[r²SCAN+rVV10] C8H14Cl2N2O2Pd (No. 2): ΔE(VB1–VB2) = 0.07 eV
[r²SCAN] YAgSe2 (No. 19): ΔE(VB1–VB2) = 0.26 eV
[r²SCAN+rVV10] C16H14N4O2 (No. 2): ΔE(VB1–VB2) = 0.01 eV
[r²SCAN+rVV10] In3SnBr5 (No. 19): ΔE(VB1–VB2) = 0.01 eV
[r²SCAN+rVV10] C12H8Br2N2O2 (P21/c): ΔE(VB1–VB2) = 0.00 eV
[r²SCAN] Ba3Y2WO9 (No. 164): ΔE(VB1–VB2) = 0.03 eV
[r²SCAN] RbAcPtO3 (No. 12): ΔE(VB1–VB2) = 0.35 eV
[r²SCAN] PrPS (Pnma): ΔE(VB1–VB2) = 0.00 eV
[r²SCAN] CuGaTeS (No. 24): ΔE(VB1–VB2) = 0.00 eV
[r²SCAN+rVV10] C12H14Cl2O5S (P-1): ΔE(VB1–VB2) = 0.05 eV
[r²SCAN] TlAlMo2O8 (No. 164): ΔE(VB1–VB2) = 0.03 eV
[r²SCAN] PrCuSe2 (No. 14): ΔE(VB1–VB2) = 0.00 eV
[r²SCAN] Rb3Na2CeF9 (No. 164): ΔE(VB1–VB2) = 0.00 eV
[r²SCAN] PdV2O6 (C2/m): ΔE(VB1–VB2) = 0.71 eV
[r²SCAN+rVV10] Rb3NaTl2Cl6 (No. 12): ΔE(VB1–VB2) = 0.00 eV
[r²SCAN] BaC2O4 (P-1): ΔE(VB1–VB2) = 0.17 eV
[r²SCAN+rVV10] C15H10N2OS (No. 2): ΔE(VB1–VB2) = 0.09 eV
[r²SCAN+rVV10] Na2LiSb (P63/mmc): ΔE(VB1–VB2) = 0.00 eV
[r²SCAN] LiBiSe2 (No. 166): ΔE(VB1–VB2) = 0.71 eV
[r²SCAN] Li2ThGeSe4 (No. 10): ΔE(VB1–VB2) = 0.79 eV
[r²SCAN+rVV10] Na3Ba3SbAs2 (P-62m): ΔE(VB1–VB2) = 0.14 eV
[r²SCAN] Mg3Se2S (Immm): ΔE(VB1–VB2) = 0.04 eV
[r²SCAN+rVV10] C10H12O4N2 (P-1): ΔE(VB1–VB2) = 0.40 eV
[r²SCAN+rVV10] Rb4Ca3Br10 (No. 139): ΔE(VB1–VB2) = 0.00 eV
[r²SCAN] beta-Li2TiO3 (C2/c): ΔE(VB1–VB2) = 0.00 eV
[r²SCAN+rVV10] CaCd2Sb2 (No. 164): ΔE(VB1–VB2) = 0.00 eV
[r²SCAN] FrY2F7 (No. 65): ΔE(VB1–VB2) = 0.10 eV
[r²SCAN+rVV10] K2AgNbS4 (No. 70): ΔE(VB1–VB2) = 0.00 eV
[r²SCAN+rVV10] C6H12O4·H2O (C2): ΔE(VB1–VB2) = 0.18 eV
[r²SCAN+rVV10] C7H11N3O5 (P21): ΔE(VB1–VB2) = 0.01 eV
[r²SCAN] PbZrF6 (No. 67): ΔE(VB1–VB2) = 0.52 eV
[r²SCAN+rVV10] Tl2ThSnTe4 (No. 10): ΔE(VB1–VB2) = 0.91 eV